According to r2SCAN meta-GGA, Ba1 Hg1 In3 [I4mm] has a volume per atom of 29.4 Å³/atom.

At the r2SCAN meta-GGA level, C4 K1 O12 Sr3 [R32] shows a volume per atom of 15.4 Å³/atom.